Calculated properties

formula & functional & remark & adatom–P bond length (shortest) at the most stable site [Å] & vertical adatom height in the most favourable adsorption site, referenced to the clean surface's outermost atom [Å] & Bader charge at the preferred adsorption site [e] & absolute Hirshfeld spin moment of the adatom at its most stable site [μB] \\
\hline
Pd monomer on bare InP(110) & r2SCAN+rVV10 & the adatom is metastable, as it's lower once it enters or rearranges the surface; it lies within the top layers, so is no ordinary adatom & 2.36 & -0.53 & -0.23 & 0.00 \\